Simulation summary

Q: What does r²SCAN give for the CsK$_{2}$ (10$\bar{1}$1) surface in P6$_{3}$/mmc (terminated by 2 K, with K beneath and, on the other side, Cs-terminated, with Cs and K beneath)?
A: The average surface formation energy is 0.11 J m⁻² and the azimuthally averaged mean surface stress (tensile > 0) is 0.0 N/m.

Task: estimate the r²SCAN+rVV10 result for Cu2U3O8(CO3)2(OH)2·4H2O in P-1.
Answer: ΔE$_{f}$ -1.81 eV/atom

Task: estimate the r²SCAN with HSE06 band edges result for a native oxygen interstitial (O$_\text{i}$) in LiPrO$_{2}$ in P2$_{1}$/c (in the growth that favours it most) (remark: further charges may be stable).
Answer: defect formation energy of the 0 charge state for E$_{F}$ at the valence band edge 1.51 eV, defect formation energy of the -1 charge state for E$_{F}$ at the valence band edge 4.02 eV and defect formation energy of the -2 charge state for E$_{F}$ at the valence band edge 6.42 eV

Q: What does r²SCAN give for the (101) surface of Y5Cu3 in P4/mmm (ending in Cu over Cu and Cu)?
A: The vacuum work function is 3.97 eV.

Task: estimate the HSE06 result for the oxygen vacancy (V$_\text{O}$) in TiSnO$_{3}$ in I4/m (site 8h at 0.05 0.76 0) (remark: further charges may be stable; By its imaginary polar vibration the perfect crystal would distort at 0 K, and these numbers are for the undistorted form).
Answer: charge-state transition level (2+/+) referenced to the VBM 1.60 eV, charge-state transition level (2+/+) under the CBM 0.55 eV, charge-state transition level (+/0) referenced to the VBM 2.07 eV and charge-state transition level (+/0) under the CBM 0.08 eV

Task: estimate the r²SCAN with HSE06 band edges result for tin at the indium position (Sn$_\text{In}$) in RbIn$_{5}$S$_{8}$ in C2/m (site 2d at 0 0.5 0.5) (remark: further charges may be stable).
Answer: number of unpaired electrons in the +1 charge state 0.00 and number of unpaired electrons in the 0 charge state 1

Task: estimate the r²SCAN+rVV10 with HSE06 band edges result for the arsenic vacancy (V$_\text{As}$) in BiAsSe$_{3}$ in R3m (in the growth that favours it most) (remark: further charges may be stable).
Answer: formation energy for E$_{F}$ in the middle of the band gap 0.00 eV

Q: What does r²SCAN give for the La$_{3}$Sn$_{7}$ (010) surface in Cmmm (Sn-terminated, with La beneath)?
A: The Sn surface-atom displacement along the outward normal, referenced to the slab center is -0.79 Å.

Q: What does r²SCAN with HSE06 band edges give for the germanium vacancy (V$_\text{Ge}$) in CuGePS in R3m (in the growth that favours it most)?
A: The formation energy for E$_{F}$ in the middle of the band gap is 1.96 eV.

Q: What does r²SCAN+rVV10 give for a disordered solid solution of Y$_{0.5}$Sn$_{0.5}$Te in Fm$\bar{3}$m (remark: The cell didn't keep the structure that is given, since its atoms moved up to 3.8 Å from their sites and it was strained by 8%, so its values are those of a distorted form)?
A: The ΔE$_{f}$ is -0.96 eV/atom.

Q: What does HSE06 give for Zn on Ga's site next to a vacancy of Ga in CuAu-I ordered InGaAs2 in P-4m2 (an ordered alloy) (remark: Zn_Ga–v_Ga(-1) can rearrange into a lower defect; Zn_Ga–v_Ga can rearrange into a lower defect; v_Ga can rearrange into a lower defect)?
A: The binding energy (positive = bound) for (Zn$_\text{Ga}$-V$_\text{Ga}$)′ from Zn$_\text{Ga}$′ + V$_\text{Ga}$′ + h⁺ is 0.05 eV.

Task: estimate the r²SCAN result for Cr$_\text{i}$ migration in ordered Si$_{0.5}$Ge$_{0.5}$ (ordered zinc-blende, +1 charge state, unpaired electrons: 5).
Answer: migration barrier in all three dimensions 0.62 eV

Task: estimate the HSE06 result for the NbS$_{2}$Cl$_{2}$ (001) surface in C2/m (S-terminated, with 2 Cl, S and 2 Nb beneath, from the bulk band edges).
Answer: EA 3.73 eV

Task: estimate the r²SCAN+rVV10 with HSE06 band edges result for antisite arsenic on the selenium sublattice (As$_\text{Se}$) in HgGa$_{4}$As$_{4}$Se in R3m (in the growth that favours it most).
Answer: formation energy for E$_{F}$ in the middle of the band gap 0.68 eV

Q: What does r²SCAN give for the Ba$_{7}$SrTi$_{8}$O$_{24}$ (100) surface in I4mm (terminated by a half layer of Ti$_{8}$O$_{16}$, with Ba$_{7}$SrO$_{8}$ beneath)?
A: The energy of occupied surface states above the valence band maximum is 0.13 eV, the E$_{CBM}$ − E$_{SS}$ (lowest unoccupied surface state) is 0.17 eV and the average surface stress (f$_{xx}$ + f$_{yy}$)/2 (positive in tension) is 2.0 N/m.

Task: estimate the r²SCAN result for the Mg$_{3}$W$_{2}$Al$_{18}$ (110) surface in Fd$\bar{3}$m (terminated by Al (out of Mg$_{2}$WAl$_{4}$), with 3 Al beneath).
Answer: vacuum work function 4.75 eV

Task: estimate the r²SCAN result for the K$_{2}$PO$_{3}$F (101) surface in Pnma (terminated by 2 O, with K beneath).
Answer: γ$_{surf}$ 0.40 J m⁻²

Q: What does r²SCAN give for the (0001) surface of Ta2GaC in R3m (ending in Ga over Ta and C and, on the other side, ending in Ta over C)?
A: The average surface formation energy is 2.56 J m⁻² and the azimuthally averaged mean surface stress (tensile > 0) is 1.4 N/m.

Q: What does r²SCAN with HSE06 band edges give for sulfur at the phosphorus position (S$_\text{P}$) in SrP$_{3}$ in C2/m (site 8j at 0.15 0.25 0.99)?
A: The number of unpaired electrons in the +1 charge state is 0.00, the number of unpaired electrons in the 0 charge state is 1 and the number of unpaired electrons in the -1 charge state is 0.00.

Task: estimate the r²SCAN with HSE06 band edges result for beryllium at the aluminum position (Be$_\text{Al}$) in Al$_{2}$Se$_{3}$ in Cc (site 4a at 0.16 0.4 0.49) (remark: further charges may be stable).
Answer: charge-state transition level (0/−) referenced to the VBM 0.78 eV and charge-state transition level (0/−) under the CBM 2.12 eV

Q: What does r²SCAN with HSE06 band edges give for a native indium interstitial (In$_\text{i}$) in delafossite CuInO$_{2}$ (in the growth that favours it most) (remark: further charges may be stable)?
A: The defect formation energy of the +3 charge state for E$_{F}$ at the valence band edge is 2.28 eV, the defect formation energy of the +2 charge state for E$_{F}$ at the valence band edge is 2.14 eV and the defect formation energy of the +1 charge state for E$_{F}$ at the valence band edge is 2.60 eV.

Q: What does HSE06 give for the (011) facet of tialite (Al$_{2}$TiO$_{5}$) (O-terminated, with TiO beneath, from the bulk band edges)?
A: The EA is 3.09 eV.

Task: estimate the r²SCAN+rVV10 result for the neutral arsenic vacancy (V$_\text{As}$) in In$_{2}$AlAs$_{3}$ in I$\bar{4}$m2 (site 2c at 0 0.5 0.25, As-rich).
Answer: ΔE$_{f}$ without atomic relaxation 3.25 eV

Task: estimate the r²SCAN result for the BaV$_{2}$O$_{6}$ (20$\bar{1}$) surface in C2/m (O-terminated, with V beneath, from the bulk band edges).
Answer: E$_{vac}$ − E$_{VBM}$ 8.62 eV

Q: What does PBE0 give for nitrogen at the oxygen position (N$_\text{O}$) in monoclinic Ga$_{2}$O$_{3}$?
A: The charge-state transition level (4+/2+) referenced to the VBM is 1.35 eV, the charge-state transition level (2+/+) referenced to the VBM is 1.61 eV, the charge-state transition level (+/0) referenced to the VBM is 1.99 eV and the charge-state transition level (0/−) referenced to the VBM is 2.87 eV.
In the lab, Ga2O3 (β, C2/m) shows a defect level above the valence band of 0.165 eV (film, for N, acceptor).

Task: estimate the r²SCAN with HSE06 band edges result for H_i in wurtzite-stannite CZGS in Pmn21.
Answer: charge-state transition level (+/−) referenced to the VBM 1.08 eV and charge-state transition level (+/−) under the CBM 0.69 eV

Q: What does HSE06 give for the zinc–bismuth complex (Zn$_\text{Si}$–Bi$_\text{Si}$) in c-Si?
A: The binding energy (positive = bound) for (Bi$_\text{Si}$-Zn$_\text{Si}$)$^{×}$ from Bi$_\text{Si}^{•}$ + Zn$_\text{Si}$′ is 0.98 eV and the binding energy (positive = bound) for (Bi$_\text{Si}$-Zn$_\text{Si}$)′ from Bi$_\text{Si}^{•}$ + Zn$_\text{Si}$′′ is 1.32 eV.

Q: What does r²SCAN with HSE06 band edges give for antisite arsenic on the gallium sublattice (As$_\text{Ga}$) in CuAu-I Ga$_{0.5}$Al$_{0.5}$As (in the growth that favours it most)?
A: The formation energy for E$_{F}$ in the middle of the band gap is 1.35 eV.

Task: estimate the HSE06 result for a hydrogen interstitial defect (H$_\text{i}$) in beta-CdP$_{2}$ in P4$_{3}$2$_{1}$2.
Answer: charge-state transition level (+/−) referenced to the VBM 1.49 eV and charge-state transition level (+/−) under the CBM 0.65 eV

Task: estimate the r²SCAN+rVV10 result for Y$_{4}$PS in C2/m.
Answer: layer exfoliation energy 130.9 meV/Å², energy cost per atom of exfoliating a layer 558 meV per atom, monolayer density of states at the Fermi level 0.70 per eV per atom, single-layer work function Φ 3.42 eV and monolayer thickness t (top to bottom atomic plane) 3.13 Å

Task: estimate the PBE0 result for the vacancy–carbon complex (V$_\text{O}$–C$_\text{O}$) in bixbyite In$_{2}$O$_{3}$ (remark: C_O–v_O(+6) may not be converged; the host may rearrange around C_O–v_O(+4)).
Answer: charge-state transition level (6+/4+) referenced to the VBM 1.89 eV

Q: What does r²SCAN give for a single silicon impurity atom in Ti$_{7}$VN$_{8}$ in Fm$\bar{3}$m (remark: it replaces Ti; with a chemical potential of -2.86 eV for the replaced atom)?
A: The ΔH$_{sol}$ (elemental solute reference) is 0.82 eV.